| Formula | Symmetry | Method | Debye characteristic temperature from elastic data [K] |
|---|---|---|---|
| ScGaAl2O6 | R3m | GGA-PBEsol | 697.5 |